RPBE ΔSCF on r2SCAN+rVV10 geometries predicts that a C atom (bonded to 2 O and C, and to O of the surface) of intact adsorbed CF3COOH on Ir(111)-(2×2)-O (θ = 1/4, fcc sites) (areal coverage of 0.98 per square nanometer) (remark: its lab check passed, but had no case like this; at best metastable, as a reacted form is lower; a bond of the surface opens) has a binding energy of the C 1s photoemission line (zero at the Fermi level, calibrated using one measured line) of 287.68 eV. PBEsol ΔSCF on r2SCAN+rVV10 geometries predicts that an N atom (bonded to 2 C, and to Ru of the surface) of intact adsorbed pyridine on Ru(0001)-p(2×2)-O (θ = 1/4, hcp sites) (areal coverage of 0.99 per square nanometer) (remark: not checked against measurements) has a core-level N 1s binding-energy shift (relative to N bonded to 2 C in gaseous pyridine, after adding the adsorbate-free surface's work function) of -0.07 eV. HSE06 on r2SCAN geometries gives an O atom (bonded to 1 In, 1 Ga and 1 Zn at 1.93 to 2.09 Å) in amorphous InGaZnO4 (defect-free, quenched sample 2) (remark: such values missed their lab check; a learned potential made the glass) a NQCC C_Q for ¹⁷O of 3.30 MHz. PW6B95-D3(BJ)//ωB97X-D3(BJ) predicts that the product complex of the gas-phase reaction Si(CH3)2(N(CH3)2)2 + Si(O)(OSiH3)3 → Si(CH2)(CH3)(N(CH3)2)2 + Si(OH)(OSiH3)3 (doublet; second reactant: a molecular model of a non-bridging oxygen, which is an Si-O radical; surface modeled: silica) (remark: not checked against measurements) has a ΔH(298 K) relative to separated reactants of -130.1 kJ/mol. DD-r2SCAN predicts that a complex of a F-for-O substitution and a Hf-site vacancy in HfSiO4 [I41/amd, no. 141] (energetically preferred configuration in each charge state) (remark: not checked against measurements) has a relaxation volume for q = -1, EF at the VBM of 4.2 Å3, a ΔV_rel (q = -1, EF = EC) of 0.3 Å3, a rate of change of the formation energy with equibiaxial tensile strain in (001), charge -1, Fermi level at the top of the valence band of -19 meV/%, a strain sensitivity of the defect formation energy under [100] uniaxial tensile stress, signed minimum over orientations (q = -1, Fermi level at VBM) of -72 meV/% and a maximum strain derivative of the defect formation energy over orientations, uniaxial tension along [100], charge state -1, Fermi level at the VBM of 55 meV/%. LAK on r2SCAN geometries predicts that an O atom (bonded to 2 In and 2 Zn; 2.91 Å from the defect) at an O vacancy holding one H (charge +1; as H on metal; the missing O was bonded to 3 In and 1 Zn; nearest metals In at 2.0 Å, In at 2.4 Å, In at 2.5 Å, Zn at 2.9 Å and In at 3.4 Å) in amorphous oxide with a metal composition of In:Ga:Zn = 5:1:3 (remark: such values missed their lab check; a learned potential made the glass; the structure isn't a minimum in HSE06) has a NQCC C_Q for ¹⁷O of 2.49 MHz. rev-vdW-DF2 on r2SCAN+rVV10 geometries gives single Ca atom on suspended single-layer GaSe with one V_Se in the top face (remark: the same calculation in r2SCAN+rVV10 missed its lab check) a transition-state energy for penetration relative to the free atom of -1.73 eV and an ETS for penetration vs. adatom on the pristine sheet of -0.22 eV. PBEsol on r2SCAN+rVV10 geometries gives a freestanding TiO2 thin film with (100) surfaces and 4 cation layers derived from the orthorhombic α-PbO2-type structure (Pbcn) (Miller indices referred to a 4.5 × 5.5 × 4.9 Å cell, clean surface) (remark: not checked against measurements; these methods wrongly put other TiO2 phases below rutile) an excess energy over the rutile-type (P42/mnm) bulk crystal of 517.0 meV per cation and an excess energy of the underlying bulk polymorph over bulk rutile (P42/mnm) of -23.0 meV per cation. r2SCAN+rVV10 gives the reaction HBr(g) → Br(surface) + 1/2 H2(g) on Br-covered Cu(100) at a coverage of 15.8 Br atoms/nm², starting from the clean surface (1.01 nm² surface cell) (remark: this method missed its lab check; a rebuilt layer, which a real surface needn't reach) an average reaction energy from zero to this coverage of -0.87 eV. HSE06 ΔSCF on r2SCAN+rVV10 geometries predicts that a B atom (in BClHO; bonded to O and Cl, and to O of the surface) of the adsorbed product of the step O-BCl2* + H2O → O-BCl(OH)* + HCl (earlier: BCl3 binds at O-H and loses Cl as HCl) on (101) face of alpha-cristobalite SiO2 carrying 4.9 hydroxyls per square nanometre as single silanols (areal coverage of 0.61 per square nanometer) (remark: not checked against measurements; the product may have lower forms) has a B 1s BE shift from B with 3 bonded Cl neighbors in BCl3 vapor of -0.98 eV. RPBE//r2SCAN+rVV10 predicts that the reaction O-H* + Hf(NEtMe)4 → O-Hf(NEtMe)3* + HNEtMe (first ligand exchange) on hydroxylated monoclinic HfO2(001) with 7.6 bridging OH/nm² (1.06 nm² surface cell) (remark: not checked against measurements) has a ΔE_rxn from the separated reactants to the separated products of -0.13 eV, a ΔE_rxn from the separated reactants to the separated products, at the most favourable site found of -0.18 eV, a pre-desorption reaction energy, from separated reactants to adsorbed products of 1.30 eV and a product desorption energy of -1.43 eV. r2SCAN+rVV10 gives the reaction Si-N + H2 → Si-H + H-N of one molecule with one Si-N bond in hydrogenated amorphous silicon nitride (SiN:H) with 20% H (modelled as Si44N62H26) (at one 1.8 Å bond picked as typical, with the attacked Si bonded to 4 N, and the leaving N to 3 Si at angles of 113° and 140° to the bond) (remark: not checked against measurements; the glass is a bond-switching model) a relative energy ΔE of the reactant complex (free gas + empty glass = 0) of 0.06 eV.